We ran PBEsol on HSE06 geometries on substitutional Sn on the La site (Sn_La) in hexagonal La2O3 (charge 0, spin 1/2, about C3v symmetry, nucleus: La with 7 O at 2.35 to 2.71 Å, 3.63 Å from the atom with the most spin, mean of 3 alike) (remark: this charge is never the stable one; the isotropic part lacks core polarization) and found that its isotropic ¹³⁹La hyperfine coupling a is 12.7 MHz and its axial ¹³⁹La hyperfine coupling b (A∥ = a + 2b) is 0.61 MHz. We ran DD-PBE0 on HSE06 geometries on the vacancy–La complex (V_O–La_Hf) in hafnon (HfSiO4) (charge +2, spin 1/2, about C1 symmetry, nucleus: La with 7 O at 2.28 to 2.44 Å, part of the defect, 4.83 Å from the atom with the most spin) (remark: the defect's images may have set the spin's place; the isotropic part lacks core polarization) and found that its isotropic ¹³⁹La hyperfine coupling a is 13.5 MHz and its axial ¹³⁹La hyperfine coupling b (A∥ = a + 2b) is 7.85 MHz.